Calculated properties

Formula	System	Theory	Remark	Result
near-interface B_C in SiO<sub>2</sub>/4H-SiC (polar faces)	1.3 Å into the 4H-SiC from interface 1, the Si face, (0001), of 4H-SiC against SiO2, at a site bonded to 4 Si	DFT-HSE06	one site in one model; one charge is only metastable; includes a wider rearrangement of the stack; this method missed its lab check	trap energy E<sub>T</sub> − E<sub>V</sub> for the +1/0 transition, with E<sub>V</sub> of 4H-SiC -0.84 eV; (+1/0) level below E<sub>C</sub> of 4H-SiC 3.98 eV; E<sub>t</sub> − E<sub>v</sub> (+1/0), a-SiO<sub>2</sub> 1.32 eV; trap depth below the conduction band of amorphous SiO<sub>2</sub>, +1/0 transition 6.15 eV
an O vacancy with added F near the interface of Al2O3 on 4H-SiC(0001)	0.8 Å into the amorphous Al2O3 from interface 1, the Si face, (0001), of 4H-SiC against Al2O3	HISS	one site in one model; a metastable level in HSE06; includes a wider rearrangement of the stack; the same calculation in HSE06 missed its lab check	trap energy E<sub>T</sub> − E<sub>V</sub> for the 0/-1 transition, with E<sub>V</sub> of 4H-SiC 2.61 eV